Calculated properties

Within r²SCAN, an In atom (bonded to 6 O at 2.03 to 2.36 Å) in In$_2$O$_3$ in the amorphous state (pristine structure from quench run 1) (remark: such values missed their lab check, which had only other elements; a learned potential made the glass) is found to have a ¹¹⁵In C_Q of -278 MHz and an asymmetry η$_Q$ of the quadrupole coupling tensor of 0.64.

An O atom (bonded to 3 In and 1 Zn; 2.79 Å from the defect) at interstitial H (charge +1; as a hydroxyl; nearest metals In at 2.6 Å, Zn at 2.6 Å, In at 2.7 Å, In at 3.1 Å and In at 3.2 Å) in amorphous In-Zn oxide (In:Zn = 2:1) was studied in r²SCAN (remark: not checked against measurements; a learned potential made the glass; includes a lasting rearrangement of the glass; without the cell's charged background, about 0.2 eV higher per unit of positive charge; with the core hole its sign may differ), where its initial-state contribution to the O 1s binding energy shift from the average over O atoms in the defect-free film equals 0.19 eV and its O 1s BE shift (initial state only, same atom, defective minus pristine) equals -0.06 eV.

Within HSE06 on r2SCAN geometries, an In atom (neighbours O at 2.09, 2.10, 2.11, 2.18 and 2.30 Å; nearest metal Ga at 2.99 Å; 5.13 Å from the defect) at an O vacancy (charge +1; the missing O was bonded to 1 In, 2 Ga and 1 Zn; nearest metals Ga at 2.0 Å, In at 2.4 Å, Ga at 2.5 Å, Ga at 2.8 Å and Zn at 2.9 Å) in InGaZnO$_4$ in the amorphous state (remark: not checked against measurements; a learned potential made the glass; it may ionize in a larger cell; this method's Ga and In couplings were 30 to 70% too small in two measured radicals; the isotropic part lacks core polarization; this form is never the stable one in HSE06) is found to have a ¹¹⁵In isotropic hyperfine coupling constant of 168 MHz, a ¹¹⁵In hyperfine interaction along the principal axis of weakest coupling of 163 MHz, a ¹¹⁵In hyperfine coupling tensor principal component (intermediate in magnitude) of 163 MHz and a ¹¹⁵In A-tensor principal value (largest by absolute value) of 179 MHz.

P42/nmc-phase HfO$_2$ whose cation sites are 12.5% Sc and whose anion sites are 6.25% F (0 GPa, Hf$_{28}$Sc$_4$O$_{60}$F$_4$ quasirandom supercell, single configuration) was studied in LDA (remark: not checked against measurements; the tetragonal cell is distorted, and is tetragonal only on average), where its shortest lattice parameter of the pseudocubic cell equals 5.002 Å, its median of the three pseudocubic lattice parameters equals 5.032 Å and its longest pseudocubic lattice constant equals 5.111 Å.

monoclinic P21/c HfO$_2$ with 6.25% cation-site La doping and 1.56% of O sites vacant for charge compensation (in-plane cell vectors of the polar phase's (111) plane scaled by +2% biaxial strain, own orientation of lowest energy, one special quasi-random Hf$_{30}$La$_2$O$_{63}$ cell) was studied in LDA (remark: not checked against measurements), where its one third of the trace of the static dielectric tensor at fixed strain equals 19.1, its out-of-plane static dielectric constant (constant strain, long axis ~55° and twofold axis ~55° from the film normal, normal inside the obtuse angle) equals 19.6, its ⟨ε$_∞$⟩ equals 5.12, its smallest principal component of the clamped static dielectric tensor equals 16.3, its middle eigenvalue of the static dielectric tensor at fixed strain equals 19.9 and its ε$_{max}$^S (static, largest principal value) equals 21.1.

Within transition-state theory on r2SCAN+rVV10 (no better than guessing on published processes), the initial uptake of RuO4 after the inhibitor CF3COOH (100 Pa; a full layer wherever it stays) on pair of bare Ru(0001) and, as its reference, amorphous SiO$_2$ with 4.1 OH/nm² (precursor partial pressure 10 Pa) (remark: this method missed its lab check on sticking probabilities; first steps on ideal surfaces, not a film's selectivity; one patch of a glass that a learned potential made; the limits are for a further step that takes 1 s or no time; the slab has a lower form; this approach missed its lab check on selectivity) is found to have a lower limit of log10 of the uptake-rate ratio Ru(0001)/SiO$_2$ at 150 °C of -20.9 and an upper bound of log_10(r_Ru(0001)/r_SiO$_2$), r = uptake rate, at 150 °C of -8.8.

Within HSE06 on r2SCAN geometries, a Ga atom (bonded to 4 O; 3.99 Å from the defect) at an O vacancy holding one H (charge +1; as H on metal; the missing O was bonded to 3 In; nearest metals In at 2.0 Å, In at 2.2 Å, In at 2.2 Å, Ga at 3.0 Å and Zn at 3.1 Å) in non-crystalline In–Ga–Zn oxide with [In]:[Ga]:[Zn] = 4:2:3 (remark: such values missed their lab check; a learned potential made the glass) is found to have a ⁷¹Ga NMR quadrupolar coupling parameter C_Q of 24.5 MHz.

Within r²SCAN, an O atom (bonded to 2 Ga and 1 Zn; 2.73 Å from the defect) at interstitial H (charge +1; as a hydroxyl; nearest metals In at 2.6 Å, Ga at 2.6 Å, In at 2.7 Å, Ga at 2.7 Å and Ga at 3.0 Å) in amorphous In-Ga-Zn oxide (In:Ga:Zn = 2:2:1) (remark: such values missed their lab check; a learned potential made the glass) is found to have a ¹⁷O quadrupole coupling constant (C_Q) of 5.14 MHz and an asymmetry η$_Q$ of the quadrupole coupling tensor of 0.64.

the first transition state in the aqueous cleavage of the Si-N bond of Si(OSi(OH)3)(OH)2-NHSiH3 (a cluster model of nitride with silica on it) by HF with H3O⁺ (3 further explicit waters, etchant at 1 mol/L, its parts already together, associative path; at this point: Si-F forms) was studied in ωB97M-V/SMD//B3LYP-D4, where its Wiberg bond index (WBI) for the Si-N bond to the departing group equals 0.51, its q$_{IAO}$(central Si) equals 1.91 e, its partial charge on the leaving nitrogen from intrinsic atomic orbital analysis equals -0.94 e and its Wiberg bond index of the forming Si–F bond equals 0.17.

An In atom (bonded to 5 O; to 6 O without the defect; 3.09 Å from the defect) at interstitial H (charge +1; as a hydroxyl; nearest metals Ga at 2.4 Å, In at 2.6 Å, In at 2.9 Å, In at 2.9 Å and In at 3.1 Å) in non-crystalline In–Ga–Zn oxide with [In]:[Ga]:[Zn] = 3:2:1 was studied in r²SCAN (remark: such values missed their lab check, which had only other elements; a learned potential made the glass; includes a lasting rearrangement of the glass; the sign means little, as η is near 1), where its ¹¹⁵In C_Q equals -274 MHz and its asymmetry η$_Q$ of the quadrupole coupling tensor equals 0.92.

Within r2SCAN on r2SCAN+rVV10 geometries, a vacuum-separated ZrO$_2$ (100) slab containing 6 cation planes and constructed from the antipolar orthorhombic structure (space group Pbca) (2 adsorbed NH$_3$ per face per 27 Å² surface unit cell, indices based on a 10.1 × 5.3 × 5.1 Å unit cell) (remark: not checked against measurements; sensitive to the arrangement of H) is found to have a magnitude of the vacuum-level offset between the two faces of 0.00 eV.

Within rev-vdW-DF2, Ru(CO)$_2$ on Ru(10$\bar{1}$5) (remark: this method missed its lab check) is found to have an energy of formation from Ru(s), CH$_4$(g), H$_2$O(g) and H$_2$(g) of 1.87 eV.

gaseous GeS (name: germanium monosulfide) was studied in binary-encounter-Bethe (BEB) theory on Hartree-Fock orbitals with an ωB97M-V threshold (remark: not checked against measurements), where its electron collisional ionisation rate coefficient in a Maxwellian plasma with kT_e = 2 eV equals 4.3e-16 m³/s, its electron collisional ionisation rate coefficient in a Maxwellian plasma with kT_e = 3 eV equals 3.1e-15 m³/s, its electron collisional ionisation rate coefficient in a Maxwellian plasma with kT_e = 5 eV equals 1.7e-14 m³/s and its electron collisional ionisation rate coefficient in a Maxwellian plasma with kT_e = 10 eV equals 7.2e-14 m³/s.

Within r2SCAN ΔSCF on r2SCAN+rVV10 geometries, an O atom (bonded to H and C) of intact adsorbed EtCOOH on bare Ir(111) slab (surface coverage 0.98 nm⁻²) (remark: its lab check passed, but had no case like this) is found to have a binding energy of the O 1s photoemission line (zero at the Fermi level, calibrated using one measured line) of 533.09 eV.

Within HSE06 on r2SCAN geometries, a Ga atom (bonded to 4 O; to 5 O without the defect; 1.79 Å from the defect) at an O vacancy (charge +2; the missing O was bonded to 1 In and 2 Ga; nearest metals Ga at 1.8 Å, Ga at 2.2 Å, In at 2.7 Å, Ga at 3.5 Å and Ga at 3.5 Å) in a-InGaO (In:Ga = 1:2) (remark: such values missed their lab check; a learned potential made the glass; includes a lasting rearrangement of the glass) is found to have a ⁷¹Ga NMR quadrupolar coupling parameter C_Q of 17.7 MHz.

an unsupported 8-cation-layer HfO$_2$ ($\bar{1}$01) slab cleaved from the monoclinic P21/c phase (each face with 1 O exchanged for NH per 35 Å²) was studied in r2SCAN+rVV10 (remark: the same calculation in HSE06 missed its lab check; sensitive to the arrangement of H; the k-mesh can miss a band edge), where its IP (bulk VBM, average of both sides) equals 6.41 eV.

an adlayer of N(CH3)2 on Al/Rh-terminated RhAl(110) (1.01 nm² cell) was studied in rev-vdW-DF2, where its Φ at 1.0 adsorbates per nm² equals 4.41 eV, its layer-averaged Bader charge of the adsorbates at a surface density of 1.0 nm⁻² equals -0.62 e, its Φ at 2.0 adsorbates per nm² equals 3.99 eV, its layer-averaged Bader charge of the adsorbates at a surface density of 2.0 nm⁻² equals -0.64 e, its Φ at 3.0 adsorbates per nm² equals 3.71 eV and its layer-averaged Bader charge of the adsorbates at a surface density of 3.0 nm⁻² equals -0.66 e.

the AlCl3/Ge(100) adsorption system, bare p(2×2) substrate with buckled dimers (0.78 intact molecules per nm²) was studied in HSE06-D3//r2SCAN+rVV10 (remark: the same calculation in r2SCAN+rVV10 missed its lab check), where its E$_{ads}$ (vs. ½ Al$_2$Cl$_6$) equals -1.24 eV.

Sr3Rh8B6 in Fmmm (r2SCAN structure, axes a < b < c) was studied in r2SCAN + Boltzmann transport with a constant mean free path (remark: this method missed its lab check), where its apparent carrier concentration from the magnitude of the mean Hall coefficient at 295 K equals 1.56 ×10²² cm⁻³ and its Hall mobility per nm of mean free path at 295 K equals 1.82 cm²/(V s).

Within GGA-PBEsol, tetragonal (P42/nmc) HfO$_2$ doped with 6.25 at.% Ce (cation basis) (0 GPa, Hf$_{30}$Ce$_2$O$_{64}$ quasirandom supercell, single configuration) (remark: the same calculation in r2SCAN+rVV10 missed its lab check; functionals disagree widely) is found to have a one third of the trace of the static dielectric tensor at fixed strain of 76.2, a smallest principal component of the clamped static dielectric tensor of 19.7, a middle eigenvalue of the static dielectric tensor at fixed strain of 100.6 and an ε$_{max}$^S (static, largest principal value) of 108.4.

Mo(CO)2 on tetragonal MoSi2(112) with Si termination was studied in optB88-vdW//rev-vdW-DF2 (remark: the same calculation in rev-vdW-DF2 missed its lab check), where its energy of formation from Mo(s), CH$_4$(g), H$_2$O(g) and H$_2$(g) equals 2.10 eV.

Within transition-state theory on optB88-vdW//r2SCAN+rVV10, bis(ethylbenzene)molybdenum adsorbed on a full inhibitor layer of butylphosphonic acid (bound by BuPO3H2 + OH* → PC4H10O3* + H2O; 3.4 per nm²), less one molecule per cell, on amorphous SiO$_2$ film surface with an areal OH density of 4.1/nm² (1.45 nm² surface unit cell, gas-phase pressure of 10 Pa) (remark: not checked against measurements; a better pose may have been missed; one patch of a glass that a learned potential made; the slab has a lower form; with estimated vibrations) is found to have a log10 of the equilibrium fractional coverage of the molecular (non-dissociated) precursor state at 250 °C, ignoring its reactions of -2.7.

Within r2SCAN with HSE06 band edges, Be$_{\mathrm{Si}}$ in disilicon dinitride oxide (Si$_2$ON$_2$) in Cmc2$_1$ (at the chemical-potential limit giving the lowest formation energy, Δμ(Be) = -2.09 eV, Δμ(Si) = -1.6 eV (elemental references)) (remark: not checked against measurements) is found to have a defect formation energy of the 0 charge state for E$_F$ at the valence band edge of 5.22 eV.

The reaction [C6H6N]* + HfCl4 → Cl* + [C6H6N]HfCl3 at a full inhibitor layer of aniline (bound by aniline + OH* → C6H6N* + H2O; 4.2 per nm²), less one molecule per cell, on OH-covered Cu$_2$O(100) (5.6 bridging OH per nm²), a model for native Cu oxide (1.43 nm² surface unit cell, gas-phase pressure of 10 Pa) was studied in transition-state theory on r2SCAN+rVV10 (remark: not checked against measurements; a surface atom is drawn up, over an unknown barrier; from a constrained structure, not a true saddle; the products lie above the transition state; with estimated vibrations), where its log10 of the site-normalised net rate (s⁻¹) at 150 °C, parallel reactions not considered equals -2.5, its log10 of the site-normalised net rate (s⁻¹) at 250 °C, parallel reactions not considered equals 1.3 and its log10 of the site-normalised net rate (s⁻¹) at 350 °C, parallel reactions not considered equals 2.2.

Within dielectric-dependent range-separated hybrid r2SCAN, Ti_Se in free-standing monolayer 2H-MoSe$_2$ (remark: such values missed their lab check) is found to have an ε(0/+) − E$_v$ of 0.53 eV, an E$_c$ − ε(0/+) of 1.91 eV, an absolute (+1/0) transition level (vacuum level = 0) of -5.46 eV, an ε(-/0) − E$_v$ of 2.21 eV, an E$_c$ − ε(-/0) of 0.22 eV and an absolute (0/-1) transition level (vacuum level = 0) of -3.77 eV.

4H-SiC (P63mc) at a substitutional Ga doping level of 7.6×10²⁰/cm³ (1.56% of Si lattice sites) (neutral dopant in a periodic supercell, hexagonal site with 4 C neighbors, undoped r2SCAN lattice parameters, 3m site symmetry, without SOC) was studied in r²SCAN (remark: not checked against measurements), where its computed host E$_g$ without dopants equals 2.605 eV.

a cluster of 6 Sn atoms on graphene (most stable configuration found, no reaction with the surface) was studied in rev-vdW-DF2 (remark: the same calculation in r2SCAN+rVV10 missed its lab check), where its per-atom dissociation energy of the supported cluster into isolated adatoms equals 2.26 eV, its detachment energy of one atom to an isolated adatom equals 3.08 eV, its ΔE of fission into supported clusters of size 4 and 2 equals 3.61 eV and its ΔE of fission into supported clusters of size 3 and 3 equals 4.25 eV.

Within HSE06 on r2SCAN+rVV10 geometries, the nonpolar orthorhombic Pbcn polymorph of Hf$_{0.5}$Zr$_{0.5}$O$_2$ in which Nb occupies 6.25% of the metal positions and N occupies 3.12% of the anion positions (0 GPa, Hf$_{15}$Zr$_{15}$Nb$_2$O$_{62}$N$_2$ quasirandom supercell, single configuration) (remark: not checked against measurements) is found to have an energy relative to the polar o-phase (Pca2_1) of 7.8 meV per formula unit.

the gas-phase dissociation Ga(CH2Ph)Cl2 → GaCl2 + CH2Ph was studied in B2GP-PLYP-D3(BJ)//ωB97X-D3(BJ) (remark: not checked against measurements; spin-contaminated), where its bond cleavage energy at 0 K equals 2.84 eV.

Mo on B's site in cubic BAs in F-43m (charge +1, 2 unpaired electrons, no free-carrier scattering, 1e20 defects/cm³) was studied in HSE06 (partly with r2SCAN force constants) + T-matrix and Boltzmann transport (remark: the same calculation in r2SCAN missed its lab check on dopants that give free carriers; leaves out scattering by the defect's spin or reorientation; from a small supercell, whose images affect the defect strongly), where its mode-averaged phonon-defect scattering rate at 1.5 THz with only the interatomic force constants (IFCs) perturbed equals 0.93 ns⁻¹, its mode-averaged phonon-defect scattering rate at 2 THz with only the interatomic force constants (IFCs) perturbed equals 3.7 ns⁻¹, its mode-averaged phonon-defect scattering rate at 3 THz with only the interatomic force constants (IFCs) perturbed equals 110 ns⁻¹, its mode-averaged phonon-defect scattering rate at 4 THz with only the interatomic force constants (IFCs) perturbed equals 120 ns⁻¹, its mode-averaged phonon-defect scattering rate at 6 THz with only the interatomic force constants (IFCs) perturbed equals 84 ns⁻¹ and its mode-averaged phonon-defect scattering rate at 8 THz with only the interatomic force constants (IFCs) perturbed equals 46 ns⁻¹.

vacancy-compensated Tb-doped Pca2₁ ZrO$_2$, Tb on 6.25% of cation sites and vacancies on 1.56% of O sites (cell and ions relaxed to zero stress, single Zr$_{30}$Tb$_2$O$_{63}$ SQS cell, single-domain state, 1 along the long axis, 3 along P measured from the fluorite phase) was studied in r2SCAN+rVV10 (remark: not checked against measurements), where its C44 equals 76 GPa, its C55 equals 77 GPa and its C66 equals 111 GPa.

Sn substituting for Al at the (101)[010] symmetric tilt grain boundary in θ-CuAl2 (substituting for Al 2.4 Å from the boundary plane, one solute atom per 0.92 nm²) was studied in r²SCAN (remark: not checked against measurements; a lower structure of the clean boundary exists), where its energy of the segregated solute minus that of the solute on a substitutional site in bulk CuAl$_2$ equals -0.01 eV.